DFT results

At the r2SCAN+rVV10 level, tetragonal AgIn2PSe2 [I-4m2, no. 119] shows a calculated least direct gap of 0.33 eV.
According to r2SCAN+rVV10, tetragonal potassium selenide K5Se3 [I4/m, no. 87] has a density of 2.93 g/cm³, an energy above competing phases of -11 meV/atom and a cohesive energy of 2.85 eV/atom.